{"formula": "tetragonal Ga2HfPd7", "sg": "I4/mmm", "xc": "DFT-r2SCAN", "V_zz(Hf) [×10²¹ V/m²]": -3.58, "asymmetry parameter of the electric field gradient at Hf": 0.00, "absolute value of eQV_zz/h at the hafnium nucleus [MHz]": 292, "highest ν_NQR(Hf) [MHz]": 62.5, "V_zz(Ga) [×10²¹ V/m²]": -0.97, "asymmetry parameter of the electric field gradient at Ga": 0.00}
{"formula": "trigonal F2MgO6S2", "sg": "P-3", "xc": "r2SCAN+rVV10", "V_zz(F) [×10²¹ V/m²]": 24.6, "asymmetry parameter of the electric field gradient at F": 0.00}